First-principles data

We ran r2SCAN+rVV10 on the band of the scissor of NH2 bonded to Hf and Si (the lower in wavenumber of 2 such; 2 modes per cell) at the reacting site after the step N-H* + Hf(OMe)4 → N-Hf(OMe)3* + MeOH on β-Si₃N₄(0001) with surface densities of 6.0 nm⁻² for NH₂ and 6.0 nm⁻² for NH (supercell cross-section 1.5 nm²) (remark: not checked against measurements; the product may have lower forms) and found that its IIR per cell (E ⊥ surface) is 34 km/mol. We ran PBEsol on the band of the rock of CH3 bonded to N (the 2nd highest in wavenumber of 4 such; 2 modes per cell) at the reacting site before the step O-H* + O-SiMe2(NMe2)* → (O)2SiMe2* + HNMe2 (earlier: SiMe2(NMe2)2 binds at O-H and loses NMe2 as HNMe2) on amorphous SiO2 with 4.1 OH per nm² (1.5 nm² cell) (remark: not checked against measurements; one small patch, and a learned potential made the glass; rough, from few k-points) and found that its IIR per cell (in-plane, x + y) is 110 km/mol. We ran r2SCAN+rVV10 on the band of the symmetric C-H stretch of CH3 bonded to Si (one mode per cell) at the reacting site after the step SiH3CH3(g) → SiH2CH3* + H* (at neighbouring atoms of two dimers in one row (bare Si and bare Ge)) on Si(001)-2×1 surface without adsorbates (supercell cross-section 2.4 nm²) (remark: not checked against measurements; this method's intensities are noisy on Si and Ge, and weak ones by twofold or more; the product may have lower forms) and found that its IIR per cell (E ⊥ surface) is 2.6 km/mol.